| Crystal | Symmetry | Theory | Result | expt. |
|---|---|---|---|---|
| cubic HfFePb₂O₆ | Fm-3m, cubic | r2SCAN | crystal density 9.750 g/cc; mean NN distance 2.123 Å; unit-cell parameter a 7.976 Å; average Hf-site bond length (6 nearest neighbors) 2.055 Å | - |
| hexagonal bismuth | P6₃/mmc, hexagonal | PBEsol | crystal density 11.56 g/cc; mean NN distance 3.469 Å; unit-cell parameter a 3.469 Å; lattice parameter c 5.758 Å; minimum distance from Bi to any other atom 3.469 Å | Bi (rhombohedral, R-3m): density 9.8 g/cm³ (298 K) |